Simulation summary

Q: What does HSE06 give for a Pt dopant on an Al site (PtAl) in 2H-AlN (charge +2, spin 1/2, about Cs symmetry, nucleus: N with 3 Al at 1.90 to 1.95 Å and 1 Pt at 1.97 Å, 1.97 Å from the atom with the most spin, mean of 2 alike)?
A: The atomic p spin population ρ_p (PAW sphere) is 0.129 electrons.

Task: estimate the HSE06 result for a Mg dopant on a Ge site (MgGe) in alpha-quartz GeO₂ (charge -1, spin 1/2, about C2 symmetry, nucleus: O with 1 Ge at 1.74 Å and 1 Mg at 1.96 Å, with the most spin, mean of 2 alike).
Answer: atomic p spin population ρ_p (PAW sphere) 0.402 electrons